First-principles data

Within r²SCAN, the Σ7 (21-30) twin boundary in WC-type MoP is found to have a minimum Mo-Mo distance of 3.00 Å, a min. Mo-P interatomic distance, d_min of 2.33 Å and a minimum P-P distance of 2.70 Å. the Σ5 (210)[001] symmetric tilt grain boundary in bcc Mo was studied in r²SCAN, where its minimum Mo-Mo distance equals 2.51 Å. the (1 1 10)[1-10] symmetric tilt grain boundary in C11b MoSi2 was studied in r²SCAN, where its minimum Mo-Mo distance equals 3.08 Å, its min. Mo-Si interatomic distance, d_min equals 2.33 Å and its minimum Si-Si distance equals 2.42 Å.